With rev-vdW-DF2, we obtain for Pt(CH3)2Cp adsorbed on Pt(111) (remark: an adsorbate's ring lies on the surface, and has nearly left its metal) a shortest bond from adsorbate Pt to surface Pt of 2.62 Å, a shortest bond from adsorbate C to surface Pt of 2.10 Å, a longest Pt-C bond length within the adsorbate of 2.08 Å and a longest C-C bond length within the adsorbate of 1.52 Å.